Relaxed structures from a DFT study of the etch step (*Si)3Si(OH) + HF(g) + H2O(g) → (*Si)3SiF + H2O(g) + H2O(g) (HF replacing OH, with H2O as the proton's relay) on Si(111), with one OH on each top Si atom

They can include metastable forms, forms that only their symmetry keeps from distorting, and reference structures, such as a clean host or a free molecule. Many lattices were held, and may come from another functional. Learned potentials proposed many of the starting structures, and made any amorphous part.

A slab (1 F, 21 H, 10 O and 54 Si atoms), relaxed in r2SCAN+rVV10 with the first 27 atoms held:
86
Lattice="11.531 0 0 -5.7655 9.9861 0 0 0 27.5" pbc="T T F"
H 1.922 1.11 6
H 5.765 1.11 6
H 9.609 1.11 6
H 0 4.439 6
H 3.843 4.439 6
H 7.687 4.439 6
H -1.922 7.767 6
H 1.922 7.767 6
H 5.765 7.767 6
Si 1.922 1.11 7.495
Si 5.765 1.11 7.495
Si 9.609 1.11 7.495
Si 0 4.438 7.495
Si 3.844 4.438 7.495
Si 7.687 4.438 7.495
Si -1.922 7.767 7.495
Si 1.922 7.767 7.495
Si 5.766 7.767 7.495
Si 0 0 8.28
Si 3.844 0 8.28
Si 7.687 0 8.28
Si -1.922 3.329 8.28
Si 1.922 3.329 8.28
Si 5.766 3.329 8.28
Si -3.844 6.657 8.28
Si 0 6.657 8.28
Si 3.844 6.657 8.28
Si -0.003 0.021 10.636
Si 3.851 0.005 10.623
Si 7.687 0.005 10.634
Si 1.921 3.33 10.648
Si 5.759 3.317 10.624
Si 9.612 3.311 10.629
Si 0.022 6.644 10.635
Si -3.841 6.668 10.593
Si 3.82 6.667 10.625
Si -1.929 5.542 11.341
Si 5.762 5.559 11.313
Si 3.839 2.214 11.44
Si 7.683 2.223 11.434
Si -3.841 8.88 11.369
Si 0.002 8.868 11.403
Si 3.846 8.883 11.421
Si 0.004 2.232 11.476
Si 1.935 5.534 11.492
Si 5.771 5.556 13.62
Si -1.93 5.513 13.661
Si -3.836 8.845 13.7
Si 3.829 2.182 13.807
Si 7.677 2.204 13.801
Si -0.001 8.837 13.752
Si 3.853 8.866 13.779
Si 0.012 2.22 13.861
Si 1.95 5.503 13.893
Si 5.756 1.055 14.549
Si 3.962 4.41 14.546
Si 7.657 4.459 14.467
Si -1.933 7.7 14.476
Si 5.792 7.73 14.493
Si 1.921 1.02 14.58
Si 9.608 1.09 14.575
Si -0.059 4.465 14.6
Si 1.928 7.757 14.556
O 7.486 4.54 16.143
O -1.951 7.456 16.14
O 1.931 0.674 16.206
O 5.756 0.878 16.213
O 9.579 0.937 16.238
O 4.371 4.459 16.186
O -0.381 4.645 16.228
O 5.891 7.572 16.154
O 1.881 7.749 16.238
H 5.315 4.645 16.325
H -0.851 5.467 16.433
H 7.686 5.413 16.511
H 6.067 8.399 16.621
H 5.584 1.679 16.721
H 9.715 1.753 16.734
H -1.958 8.26 16.675
H 1.906 8.62 16.655
H 1.905 1.482 16.75
F 1.815 3.21 16.779
H 1.895 4.133 17.191
H 3.245 5.29 17.332
H 1.987 6.184 17.265
O 2.339 5.378 17.691

A slab (1 F, 21 H, 10 O and 54 Si atoms), relaxed in r2SCAN+rVV10 with the first 27 atoms held:
86
Lattice="11.531 0 0 -5.7655 9.9861 0 0 0 27.5" pbc="T T F"
H 1.922 1.11 6
H 5.765 1.11 6
H 9.609 1.11 6
H 0 4.439 6
H 3.843 4.439 6
H 7.687 4.439 6
H -1.922 7.767 6
H 1.922 7.767 6
H 5.765 7.767 6
Si 1.922 1.11 7.495
Si 5.765 1.11 7.495
Si 9.609 1.11 7.495
Si 0 4.438 7.495
Si 3.844 4.438 7.495
Si 7.687 4.438 7.495
Si -1.922 7.767 7.495
Si 1.922 7.767 7.495
Si 5.766 7.767 7.495
Si 0 0 8.28
Si 3.844 0 8.28
Si 7.687 0 8.28
Si -1.922 3.329 8.28
Si 1.922 3.329 8.28
Si 5.766 3.329 8.28
Si -3.844 6.657 8.28
Si 0 6.657 8.28
Si 3.844 6.657 8.28
Si 0.001 0.014 10.628
Si 3.831 0.022 10.627
Si 7.689 0.003 10.622
Si -1.909 3.322 10.625
Si 1.941 3.332 10.646
Si 5.77 3.325 10.622
Si 0.007 6.649 10.622
Si 3.849 6.654 10.627
Si 7.669 6.65 10.623
Si 0.016 2.23 11.439
Si 7.696 2.222 11.404
Si -1.928 5.547 11.374
Si 5.754 5.529 11.425
Si 1.934 5.554 11.438
Si -3.849 8.871 11.393
Si -0.014 8.878 11.355
Si 3.847 8.878 11.396
Si 3.867 2.233 11.465
Si -1.975 5.516 13.712
Si -3.874 8.832 13.737
Si -0.053 8.858 13.684
Si 3.853 8.862 13.746
Si 0.044 2.216 13.806
Si 3.88 2.222 13.838
Si 7.712 2.196 13.756
Si 5.626 5.427 13.768
Si 1.919 5.558 13.804
Si 1.966 1.039 14.54
Si 5.805 1.05 14.513
Si 9.643 1.088 14.531
Si 7.627 4.423 14.499
Si -0.039 4.47 14.511
Si -1.952 7.72 14.493
Si 5.752 7.66 14.46
Si 1.877 7.815 14.466
Si 3.653 4.374 14.881
F 2.547 3.535 15.966
O 5.732 7.489 16.149
O 1.977 0.836 16.202
O 5.946 0.79 16.176
O 9.619 0.949 16.203
O 7.703 4.357 16.181
O -0.108 4.589 16.223
O -1.932 7.599 16.167
O 1.785 7.94 16.171
H 4.701 5.938 16.326
O 4.107 5.163 16.377
H -0.908 5.044 16.519
H 1.438 8.796 16.473
H 2.164 1.68 16.639
H 7.476 5.19 16.614
H -2.092 8.432 16.628
H 6.221 1.562 16.685
H 9.794 1.767 16.68
H 5.662 8.311 16.651
H 1.237 5.18 17.036
H 2.91 5.44 17.062
H 1.816 6.681 17.06
O 1.951 5.751 17.453

A slab (1 F, 21 H, 10 O and 54 Si atoms), relaxed in r2SCAN+rVV10 with the first 27 atoms held:
86
Lattice="11.531 0 0 -5.7655 9.9861 0 0 0 27.5" pbc="T T F"
H 1.922 1.11 6
H 5.765 1.11 6
H 9.609 1.11 6
H 0 4.439 6
H 3.843 4.439 6
H 7.687 4.439 6
H -1.922 7.767 6
H 1.922 7.767 6
H 5.765 7.767 6
Si 1.922 1.11 7.495
Si 5.765 1.11 7.495
Si 9.609 1.11 7.495
Si 0 4.438 7.495
Si 3.844 4.438 7.495
Si 7.687 4.438 7.495
Si -1.922 7.767 7.495
Si 1.922 7.767 7.495
Si 5.766 7.767 7.495
Si 0 0 8.28
Si 3.844 0 8.28
Si 7.687 0 8.28
Si -1.922 3.329 8.28
Si 1.922 3.329 8.28
Si 5.766 3.329 8.28
Si -3.844 6.657 8.28
Si 0 6.657 8.28
Si 3.844 6.657 8.28
Si 0.002 0.014 10.626
Si 3.832 0.014 10.623
Si 7.685 0.004 10.62
Si -1.908 3.323 10.625
Si 1.942 3.337 10.644
Si 5.772 3.324 10.621
Si 0.012 6.647 10.626
Si 7.67 6.648 10.627
Si 3.845 6.652 10.63
Si 0.018 2.23 11.432
Si 3.866 2.226 11.444
Si 7.698 2.222 11.407
Si -1.925 5.548 11.379
Si 5.752 5.527 11.429
Si -3.849 8.87 11.395
Si -0.013 8.876 11.363
Si 3.844 8.88 11.384
Si 1.935 5.553 11.46
Si -1.959 5.519 13.717
Si -3.862 8.847 13.741
Si -0.049 8.861 13.694
Si 3.839 8.871 13.726
Si 0.047 2.219 13.795
Si 3.88 2.237 13.806
Si 7.711 2.196 13.759
Si 5.661 5.452 13.782
Si 1.917 5.567 13.838
Si 5.747 7.7 14.448
Si 1.974 1.059 14.534
Si 5.794 1.061 14.51
Si 9.65 1.09 14.527
Si 7.649 4.42 14.508
Si -0.036 4.457 14.54
Si -1.948 7.722 14.501
Si 1.879 7.825 14.5
Si 3.703 4.402 14.846
F 2.779 3.55 16.031
O 5.677 7.554 16.145
O 5.913 0.822 16.175
O 1.993 0.873 16.195
O 9.649 0.929 16.195
O 7.71 4.334 16.188
O -0.122 4.497 16.234
O -1.945 7.581 16.171
O 1.811 7.979 16.186
H 4.703 6.162 16.337
O 4.178 5.322 16.385
H 1.483 8.846 16.471
H 2.223 1.705 16.633
H -0.862 5.027 16.555
H 7.562 5.177 16.633
H -2.068 8.411 16.648
H 5.511 8.376 16.625
H 6.168 1.601 16.683
H 9.852 1.735 16.683
H 3.317 5.462 16.996
H 1.402 5.13 17.252
H 1.837 6.617 17.265
O 2.064 5.736 17.64

A slab (1 F, 21 H, 10 O and 54 Si atoms), relaxed in r2SCAN+rVV10 with the first 27 atoms held:
86
Lattice="11.531 0 0 -5.7655 9.9861 0 0 0 27.5" pbc="T T F"
H 1.922 1.11 6
H 5.765 1.11 6
H 9.609 1.11 6
H 0 4.439 6
H 3.843 4.439 6
H 7.687 4.439 6
H -1.922 7.767 6
H 1.922 7.767 6
H 5.765 7.767 6
Si 1.922 1.11 7.495
Si 5.765 1.11 7.495
Si 9.609 1.11 7.495
Si 0 4.438 7.495
Si 3.844 4.438 7.495
Si 7.687 4.438 7.495
Si -1.922 7.767 7.495
Si 1.922 7.767 7.495
Si 5.766 7.767 7.495
Si 0 0 8.28
Si 3.844 0 8.28
Si 7.687 0 8.28
Si -1.922 3.329 8.28
Si 1.922 3.329 8.28
Si 5.766 3.329 8.28
Si -3.844 6.657 8.28
Si 0 6.657 8.28
Si 3.844 6.657 8.28
Si 0.002 0.007 10.618
Si 3.86 -0.001 10.614
Si -1.917 3.337 10.621
Si 1.926 3.335 10.632
Si 5.755 3.346 10.633
Si -0.007 6.649 10.639
Si 7.685 6.641 10.633
Si 3.851 6.657 10.639
Si 1.921 9.977 10.615
Si 7.685 2.217 11.345
Si -3.831 8.874 11.35
Si 0.002 2.224 11.403
Si 3.843 2.209 11.41
Si 1.925 5.554 11.431
Si 0.005 8.87 11.416
Si 3.849 8.883 11.401
Si -1.929 5.541 11.454
Si 5.764 5.556 11.479
Si 7.684 2.198 13.662
Si -3.812 8.851 13.673
Si 3.851 8.882 13.748
Si -0.006 2.203 13.751
Si 3.846 2.17 13.765
Si -1.956 5.507 13.828
Si 1.906 5.544 13.797
Si 0.001 8.85 13.772
Si 5.773 5.556 13.871
Si 1.9 1.05 14.501
Si 5.806 1.089 14.518
Si 9.581 1.114 14.512
Si 3.826 4.391 14.501
Si -1.927 7.741 14.542
Si 1.945 7.771 14.549
Si 5.799 7.829 14.527
Si 7.659 4.334 14.603
Si -0.009 4.404 14.562
F 3.762 4.238 16.128
O 1.813 0.794 16.159
O 5.918 1.049 16.181
O 9.503 1.072 16.175
O 7.607 3.984 16.214
O 0.021 4.236 16.222
O -1.969 7.682 16.206
O 1.987 7.748 16.227
O 5.912 8.028 16.188
H 6.217 8.91 16.452
H 6.263 1.865 16.573
H 9.286 1.916 16.593
H 1.856 8.613 16.638
H 1.631 1.571 16.701
H -0.174 5.029 16.736
H -2.001 8.528 16.667
H 7.17 4.664 16.823
H 6.58 6.641 17.244
H 3.371 6.853 17.522
O 6.469 5.783 17.689
H 3.355 5.365 17.773
H 5.508 5.798 17.893
O 3.732 6.181 18.12

A slab (1 F, 21 H, 10 O and 54 Si atoms), relaxed in r2SCAN+rVV10 with the first 27 atoms held:
86
Lattice="11.531 0 0 -5.7655 9.9861 0 0 0 27.5" pbc="T T F"
H 1.922 1.11 6
H 5.765 1.11 6
H 9.609 1.11 6
H 0 4.439 6
H 3.843 4.439 6
H 7.687 4.439 6
H -1.922 7.767 6
H 1.922 7.767 6
H 5.765 7.767 6
Si 1.922 1.11 7.495
Si 5.765 1.11 7.495
Si 9.609 1.11 7.495
Si 0 4.438 7.495
Si 3.844 4.438 7.495
Si 7.687 4.438 7.495
Si -1.922 7.767 7.495
Si 1.922 7.767 7.495
Si 5.766 7.767 7.495
Si 0 0 8.28
Si 3.844 0 8.28
Si 7.687 0 8.28
Si -1.922 3.329 8.28
Si 1.922 3.329 8.28
Si 5.766 3.329 8.28
Si -3.844 6.657 8.28
Si 0 6.657 8.28
Si 3.844 6.657 8.28
Si 0.015 0.012 10.634
Si 3.833 0.006 10.636
Si 7.686 0.011 10.619
Si 1.915 3.325 10.642
Si 5.775 3.315 10.631
Si 9.607 3.314 10.638
Si -3.838 6.676 10.619
Si 0 6.652 10.615
Si 3.842 6.65 10.609
Si 3.848 8.874 11.346
Si 3.845 2.227 11.437
Si -1.926 5.543 11.378
Si 5.777 5.546 11.357
Si 1.922 5.551 11.408
Si 0 8.874 11.368
Si -0.003 2.222 11.471
Si 7.689 2.213 11.463
Si -3.844 8.88 11.461
Si -1.934 5.53 13.713
Si 5.809 5.539 13.685
Si 0.007 8.851 13.697
Si 3.845 8.851 13.664
Si 3.862 2.219 13.808
Si 7.697 2.181 13.842
Si 1.916 5.552 13.762
Si -3.84 8.869 13.842
Si -0.013 2.202 13.855
Si 7.696 4.421 14.541
Si -0.018 4.458 14.537
Si 3.88 4.482 14.47
Si -1.883 7.728 14.521
Si 5.725 7.729 14.505
Si 1.937 7.779 14.506
Si 5.76 1.036 14.563
Si 9.61 1.008 14.59
Si 1.942 1.116 14.604
O 5.697 0.736 16.197
O 9.599 0.661 16.201
O 7.668 4.43 16.203
O -0.073 4.546 16.213
O 3.969 4.581 16.175
O -1.74 7.537 16.179
O 5.542 7.51 16.16
O 1.966 7.772 16.171
O 1.958 1.117 16.278
H 4.308 5.421 16.521
H 7.809 5.283 16.63
H -0.26 5.429 16.562
H 5.218 8.287 16.635
H 2.101 8.641 16.574
H 2.718 1.549 16.711
H -1.43 8.32 16.653
H 10.128 1.275 16.801
H 5.338 1.438 16.764
H 4.016 3.415 16.984
H 0.524 1.754 17.262
H -0.297 3.053 17.265
F 4.017 2.517 17.425
O -0.314 2.134 17.588

A slab (1 F, 21 H, 10 O and 54 Si atoms), relaxed in r2SCAN+rVV10 with the first 27 atoms held:
86
Lattice="11.531 0 0 -5.7655 9.9861 0 0 0 27.5" pbc="T T F"
H 1.922 1.11 6
H 5.765 1.11 6
H 9.609 1.11 6
H 0 4.439 6
H 3.843 4.439 6
H 7.687 4.439 6
H -1.922 7.767 6
H 1.922 7.767 6
H 5.765 7.767 6
Si 1.922 1.11 7.495
Si 5.765 1.11 7.495
Si 9.609 1.11 7.495
Si 0 4.438 7.495
Si 3.844 4.438 7.495
Si 7.687 4.438 7.495
Si -1.922 7.767 7.495
Si 1.922 7.767 7.495
Si 5.766 7.767 7.495
Si 0 0 8.28
Si 3.844 0 8.28
Si 7.687 0 8.28
Si -1.922 3.329 8.28
Si 1.922 3.329 8.28
Si 5.766 3.329 8.28
Si -3.844 6.657 8.28
Si 0 6.657 8.28
Si 3.844 6.657 8.28
Si 0.007 0.002 10.628
Si 3.848 0.018 10.635
Si 7.701 0.002 10.627
Si 1.931 3.314 10.627
Si 5.765 3.323 10.636
Si 9.603 3.325 10.637
Si -0.025 6.646 10.607
Si -3.844 6.66 10.624
Si 3.847 6.666 10.622
Si 1.909 5.548 11.338
Si 0.004 2.22 11.414
Si 7.683 2.215 11.439
Si -1.938 5.542 11.432
Si 5.766 5.547 11.396
Si -3.833 8.879 11.405
Si 0.01 8.864 11.357
Si 3.857 8.88 11.428
Si 3.851 2.23 11.48
Si 1.872 5.53 13.657
Si 5.768 5.55 13.739
Si 0.02 8.829 13.681
Si 0.009 2.206 13.769
Si 7.68 2.199 13.804
Si -1.955 5.53 13.796
Si -3.815 8.871 13.753
Si 3.865 8.868 13.792
Si 3.875 2.236 13.875
Si -0.016 4.423 14.531
Si 3.799 4.525 14.499
Si 1.937 7.713 14.485
Si -1.884 7.761 14.528
Si 5.799 7.759 14.54
Si 5.788 1.001 14.555
Si 1.937 1.097 14.552
Si 9.621 1.101 14.561
Si 7.653 4.422 14.587
O 1.971 7.454 16.145
O 5.812 0.618 16.172
O 9.667 1.028 16.228
O 1.99 1.073 16.24
O 0.019 4.346 16.194
O 7.675 4.504 16.241
O 3.653 4.787 16.166
O -1.781 7.774 16.192
O 5.782 7.778 16.208
H 3.23 5.635 16.385
H 6.404 7.175 16.633
H -1.371 8.573 16.551
H 1.248 0.625 16.666
H 9.655 1.88 16.682
H 7.027 3.963 16.733
H -0.199 5.166 16.653
H 2.073 8.243 16.691
H 5.988 1.365 16.785
H 3.422 3.557 17.249
H 3.146 2.019 17.319
F 5.97 2.795 17.589
H 4.895 2.738 17.708
O 3.619 2.743 17.78

A slab (1 F, 21 H, 10 O and 54 Si atoms), relaxed in r2SCAN+rVV10 with the first 27 atoms held:
86
Lattice="11.531 0 0 -5.7655 9.9861 0 0 0 27.5" pbc="T T F"
H 1.922 1.11 6
H 5.765 1.11 6
H 9.609 1.11 6
H 0 4.439 6
H 3.843 4.439 6
H 7.687 4.439 6
H -1.922 7.767 6
H 1.922 7.767 6
H 5.765 7.767 6
Si 1.922 1.11 7.495
Si 5.765 1.11 7.495
Si 9.609 1.11 7.495
Si 0 4.438 7.495
Si 3.844 4.438 7.495
Si 7.687 4.438 7.495
Si -1.922 7.767 7.495
Si 1.922 7.767 7.495
Si 5.766 7.767 7.495
Si 0 0 8.28
Si 3.844 0 8.28
Si 7.687 0 8.28
Si -1.922 3.329 8.28
Si 1.922 3.329 8.28
Si 5.766 3.329 8.28
Si -3.844 6.657 8.28
Si 0 6.657 8.28
Si 3.844 6.657 8.28
Si 0.004 0.01 10.624
Si 3.86 0.014 10.634
Si 7.688 0.004 10.63
Si 1.922 3.314 10.632
Si 5.755 3.325 10.64
Si 9.609 3.318 10.634
Si 7.69 6.647 10.612
Si -0.009 6.668 10.617
Si 3.851 6.665 10.619
Si 1.917 5.549 11.347
Si 0 2.22 11.45
Si 7.68 2.22 11.427
Si -1.92 5.541 11.395
Si 5.768 5.55 11.407
Si -3.831 8.87 11.352
Si 0.01 8.877 11.432
Si 3.85 8.883 11.403
Si 3.838 2.224 11.476
Si -1.933 5.519 13.742
Si 1.889 5.539 13.672
Si -3.815 8.837 13.673
Si 3.867 8.863 13.75
Si -0.005 2.183 13.823
Si 7.659 2.194 13.786
Si 5.773 5.546 13.759
Si 0.016 8.858 13.794
Si 3.812 2.198 13.866
Si -0.003 4.428 14.516
Si 7.682 4.41 14.544
Si 3.809 4.48 14.474
Si -1.918 7.729 14.516
Si 1.961 7.721 14.51
Si 5.808 7.77 14.517
Si 1.894 0.997 14.582
Si 5.749 1.076 14.61
Si 9.576 1.078 14.562
O 1.824 0.616 16.188
O 9.524 0.913 16.219
O 7.705 4.327 16.208
O 0.035 4.466 16.201
O 3.713 4.658 16.171
O 2.075 7.463 16.167
O -1.963 7.594 16.181
O 5.894 7.751 16.18
O 5.761 0.909 16.256
H 3.424 5.535 16.472
H -0.205 5.318 16.588
H 6.218 8.581 16.56
H 9.286 1.7 16.722
H 7.686 5.174 16.67
H 2.234 8.254 16.698
H -2.033 8.43 16.659
H 1.666 1.367 16.831
H 5.373 1.622 16.794
H 4.197 3.652 17.108
H 1.07 3.379 17.311
F 4.395 2.878 17.685
O 1.482 2.646 17.805
H 2.4 2.898 17.977

A slab (1 F, 21 H, 10 O and 54 Si atoms), relaxed in r2SCAN+rVV10 with the first 27 atoms held:
86
Lattice="11.531 0 0 -5.7655 9.9861 0 0 0 27.5" pbc="T T F"
H 1.922 1.11 6
H 5.765 1.11 6
H 9.609 1.11 6
H 0 4.439 6
H 3.843 4.439 6
H 7.687 4.439 6
H -1.922 7.767 6
H 1.922 7.767 6
H 5.765 7.767 6
Si 1.922 1.11 7.495
Si 5.765 1.11 7.495
Si 9.609 1.11 7.495
Si 0 4.438 7.495
Si 3.844 4.438 7.495
Si 7.687 4.438 7.495
Si -1.922 7.767 7.495
Si 1.922 7.767 7.495
Si 5.766 7.767 7.495
Si 0 0 8.28
Si 3.844 0 8.28
Si 7.687 0 8.28
Si -1.922 3.329 8.28
Si 1.922 3.329 8.28
Si 5.766 3.329 8.28
Si -3.844 6.657 8.28
Si 0 6.657 8.28
Si 3.844 6.657 8.28
Si 0.005 0.009 10.623
Si 3.851 0 10.629
Si 7.68 0.016 10.637
Si 1.911 3.321 10.632
Si 5.767 3.327 10.638
Si 9.602 3.309 10.632
Si -3.846 6.66 10.617
Si 0.018 6.664 10.613
Si 3.845 6.656 10.618
Si -1.908 5.545 11.334
Si 3.837 2.22 11.415
Si 1.931 5.542 11.404
Si 5.766 5.551 11.407
Si -3.84 8.878 11.397
Si 0.004 8.871 11.423
Si 3.845 8.88 11.37
Si -0.008 2.216 11.451
Si 7.68 2.228 11.483
Si -1.875 5.528 13.651
Si -3.836 8.849 13.742
Si 3.852 8.871 13.699
Si -0.022 2.187 13.824
Si 3.824 2.197 13.767
Si 1.933 5.526 13.754
Si 5.766 5.547 13.759
Si 0.02 8.855 13.781
Si 7.666 2.228 13.877
Si 0.007 4.424 14.53
Si 3.855 4.412 14.535
Si 7.74 4.511 14.505
Si -1.916 7.709 14.489
Si 1.966 7.743 14.521
Si 5.757 7.767 14.519
Si 1.914 1.061 14.552
Si 5.715 1.079 14.579
Si 9.579 1.052 14.595
O -1.995 7.422 16.148
O 9.566 0.765 16.23
O 1.919 0.86 16.208
O 5.493 1.013 16.216
O 3.875 4.343 16.221
O -0.026 4.423 16.195
O 7.883 4.769 16.171
O 2.061 7.643 16.188
O 5.724 7.714 16.186
H -3.198 5.602 16.393
H 3.651 5.181 16.648
H -0.086 5.291 16.611
H 2.447 8.415 16.62
H 5.719 8.576 16.621
H 1.955 1.663 16.739
H -2.07 8.209 16.703
H 6.284 1.051 16.791
H 8.969 1.285 16.799
H 5.356 3.581 17.349
H 6.769 4.241 17.262
F 7.51 1.684 17.75
H 6.907 2.562 17.83
O 6.202 3.654 17.829

A slab (1 F, 17 H, 8 O and 54 Si atoms), relaxed in r2SCAN+rVV10 with the first 27 atoms held:
80
Lattice="11.531 0 0 -5.7655 9.9861 0 0 0 27.5" pbc="T T F"
H 1.922 1.11 6
H 5.765 1.11 6
H 9.609 1.11 6
H 0 4.439 6
H 3.843 4.439 6
H 7.687 4.439 6
H -1.922 7.767 6
H 1.922 7.767 6
H 5.765 7.767 6
Si 1.922 1.11 7.495
Si 5.765 1.11 7.495
Si 9.609 1.11 7.495
Si 0 4.438 7.495
Si 3.844 4.438 7.495
Si 7.687 4.438 7.495
Si -1.922 7.767 7.495
Si 1.922 7.767 7.495
Si 5.766 7.767 7.495
Si 0 0 8.28
Si 3.844 0 8.28
Si 7.687 0 8.28
Si -1.922 3.329 8.28
Si 1.922 3.329 8.28
Si 5.766 3.329 8.28
Si -3.844 6.657 8.28
Si 0 6.657 8.28
Si 3.844 6.657 8.28
Si 3.846 0.001 10.62
Si -1.92 3.334 10.626
Si 1.924 3.33 10.627
Si 5.763 3.331 10.628
Si -3.841 6.653 10.628
Si 0 6.655 10.629
Si 3.846 6.662 10.631
Si 1.927 9.983 10.625
Si 5.762 9.985 10.625
Si 0.001 2.219 11.402
Si 3.844 2.215 11.412
Si 7.689 2.219 11.394
Si -1.92 5.547 11.427
Si 1.926 5.549 11.415
Si 5.766 5.549 11.419
Si -3.841 8.877 11.391
Si 0.001 8.878 11.398
Si 3.846 8.877 11.429
Si -0.002 2.193 13.749
Si 7.69 2.19 13.738
Si -3.835 8.85 13.732
Si 0.001 8.852 13.743
Si 3.844 2.185 13.767
Si -1.919 5.522 13.789
Si 1.919 5.535 13.77
Si 5.777 5.535 13.777
Si 3.85 8.851 13.791
Si 1.912 1.068 14.523
Si 5.779 1.072 14.525
Si 9.608 1.088 14.537
Si 0.012 4.398 14.542
Si 3.847 4.412 14.502
Si 7.687 4.39 14.539
Si -1.918 7.746 14.535
Si 1.913 7.747 14.55
Si 5.791 7.751 14.551
F 3.844 4.36 16.126
O 1.877 0.913 16.188
O 5.813 0.943 16.192
O 9.595 1.022 16.205
O 0.048 4.249 16.206
O 7.657 4.221 16.202
O 1.845 7.639 16.209
O -1.923 7.668 16.201
O 5.872 7.67 16.211
H 9.564 1.879 16.648
H 1.737 1.733 16.678
H 5.971 1.767 16.667
H 7.565 5.042 16.701
H 0.157 5.073 16.695
H -1.899 8.517 16.658
H 1.836 8.478 16.684
H 6.016 8.512 16.658

A slab (18 H, 9 O and 54 Si atoms), relaxed in r2SCAN+rVV10 with the first 27 atoms held:
81
Lattice="11.531 0 0 -5.7655 9.9861 0 0 0 27.5" pbc="T T F"
H 1.922 1.11 6
H 5.765 1.11 6
H 9.609 1.11 6
H 0 4.439 6
H 3.843 4.439 6
H 7.687 4.439 6
H -1.922 7.767 6
H 1.922 7.767 6
H 5.765 7.767 6
Si 1.922 1.11 7.495
Si 5.765 1.11 7.495
Si 9.609 1.11 7.495
Si 0 4.438 7.495
Si 3.844 4.438 7.495
Si 7.687 4.438 7.495
Si -1.922 7.767 7.495
Si 1.922 7.767 7.495
Si 5.766 7.767 7.495
Si 0 0 8.28
Si 3.844 0 8.28
Si 7.687 0 8.28
Si -1.922 3.329 8.28
Si 1.922 3.329 8.28
Si 5.766 3.329 8.28
Si -3.844 6.657 8.28
Si 0 6.657 8.28
Si 3.844 6.657 8.28
Si 0.006 0.004 10.627
Si 7.691 0 10.623
Si -1.919 3.329 10.624
Si 1.928 3.333 10.63
Si 5.76 3.325 10.627
Si 0.004 6.655 10.625
Si 3.846 6.661 10.629
Si 7.682 6.655 10.626
Si -1.927 9.983 10.627
Si 0.006 2.224 11.408
Si 3.842 2.212 11.421
Si 7.688 2.219 11.398
Si -1.923 5.549 11.4
Si 5.763 5.542 11.413
Si 1.927 5.552 11.42
Si -3.845 8.869 11.42
Si 0.001 8.876 11.395
Si 3.85 8.882 11.409
Si 7.692 2.194 13.745
Si -1.925 5.525 13.748
Si 0.003 8.853 13.739
Si 0.012 2.214 13.759
Si 3.854 2.208 13.78
Si 1.929 5.544 13.776
Si 5.773 5.537 13.766
Si -3.834 8.865 13.778
Si 3.855 8.872 13.76
Si 1.931 1.102 14.546
Si 5.778 1.072 14.527
Si 9.622 1.103 14.532
Si 0 4.429 14.535
Si 3.856 4.433 14.546
Si 7.689 4.4 14.526
Si -1.908 7.732 14.53
Si 1.931 7.767 14.535
Si 5.775 7.758 14.544
O 5.821 0.919 16.193
O 9.632 1.045 16.203
O 1.997 1.142 16.215
O 7.701 4.252 16.192
O -0.018 4.358 16.205
O 3.943 4.482 16.214
O -1.864 7.586 16.196
O 1.935 7.724 16.206
O 5.838 7.786 16.214
H 9.548 1.905 16.634
H -0.195 5.203 16.637
H 1.794 8.581 16.627
H 1.216 0.792 16.66
H 5.88 1.748 16.683
H 3.169 4.137 16.675
H 7.624 5.079 16.682
H 5.039 7.475 16.655
H -1.829 8.419 16.682
